Simulation summary

3C-silicon carbide (#216), substitutional O impurity at the C site (OC), charge state +1, 1 unpaired electron, free-carrier scattering neglected, defect concentration 1 × 10²⁰ cm⁻³ / r2SCAN + T-matrix and Boltzmann transport (remark: this method missed its lab check on dopants that give free carriers; the defect's scattering is probably a little low; leaves out scattering by the defect's spin or reorientation) / mean defect-induced phonon scattering rate at 2 THz 0.81 ns⁻¹ / mean defect-induced phonon scattering rate at 3 THz 7.8 ns⁻¹ / mean defect-induced phonon scattering rate at 4 THz 140 ns⁻¹ / mean defect-induced phonon scattering rate at 6 THz 62 ns⁻¹ / mean defect-induced phonon scattering rate at 8 THz 28 ns⁻¹ / mean defect-induced phonon scattering rate at 12 THz 42 ns⁻¹
rock-salt magnesia, substitutional Ag impurity at the Mg site (AgMg), 1E20 defects/cc, defect charge -1, free-carrier scattering off / PBEsol (partly with r2SCAN force constants) + T-matrix and Boltzmann transport (remark: the same calculation in r2SCAN missed its lab check on dopants that give free carriers; the defect's scattering is probably a little low) / mean defect-induced phonon scattering rate at 2 THz 4.0 ns⁻¹ / mean defect-induced phonon scattering rate at 3 THz 430 ns⁻¹ / mean defect-induced phonon scattering rate at 4 THz 64 ns⁻¹ / mean defect-induced phonon scattering rate at 6 THz 40 ns⁻¹ / mean defect-induced phonon scattering rate at 8 THz 94 ns⁻¹ / mean defect-induced phonon scattering rate at 12 THz 170 ns⁻¹